DFT results

Calculations on NaBaHgSb (space group F-43m) with DFT (r2SCAN) yield an E_form of -0.80 eV per atom.
Calculations on NbWSe₃Te (space group P3m1, No. 156) with r2SCAN+D3(BJ)-ATM yield an E_form of -0.64 eV per atom.
Calculations on Mg₂LaCdP₃ (space group P6₃/mmc, No. 194) with DFT (PBEsol) yield an E_form of -0.78 eV per atom.
Calculations on Ge₄C (space group C2/m, No. 12) with rev-vdW-DF2 (remark: doubtful: it includes the strain energy of another functional's geometry) yield an E_form of 0.39 eV per atom.
With WC, we obtain for ordered In₀.₇₅Al₀.₂₅P₀.₅As₀.₅ (space group R3m, No. 160) (remark: doubtful: it includes the strain energy of another functional's geometry) an E_form of -0.27 eV per atom.
With DFT (r2SCAN), we obtain for IrAlO₄ (space group Cmmm, No. 65) an E_form of -1.82 eV per atom.
Calculations on Sr₂AuN (space group R-3m, No. 166) with hybrid DFT (HSE06) yield an E_form of -0.56 eV per atom.
With r2SCAN-L, we obtain for LaNi₂Ga (space group P6₃/mmc, No. 194) an E_form of -0.53 eV per atom.
Calculations on LaTi2In3 (space group P4/mmm) with PET-OMat-S (machine-learned potential) yield an E_form of -0.20 eV per atom.
Calculations on Ti₂TaW₃ (space group P3m1, No. 156) with DFT (PBEsol) yield an E_form of -0.06 eV per atom.
With DFT (LDA), we obtain for GaSc2Al2N5 (space group C2) (remark: doubtful: it includes the strain energy of another functional's geometry) an E_form of -1.55 eV per atom.
Calculations on NbIrLi (space group P-62m, No. 189) with DFT (LDA) (remark: doubtful: it includes the strain energy of another functional's geometry) yield an E_form of -0.19 eV per atom.
Calculations on AgBGeO₄ (space group I-4, No. 82) with hybrid DFT (HSE06) yield an E_form of -1.68 eV per atom.
Calculations on AgInSn (space group P2/m) with BEEF-vdW yield an E_form of 0.03 eV per atom.
With DFT (PBEsol), we obtain for Cu₂Si (space group Immm, No. 71) an E_form of -0.05 eV per atom.
With WC, we obtain for SrMgZn₂Ga (space group Imm2, No. 44) an E_form of -0.26 eV per atom.